Calculated properties

MgAlGaHfO₆ (R3) by DD-r2SCANH → calculated minimum vertical band gap 7.740 eV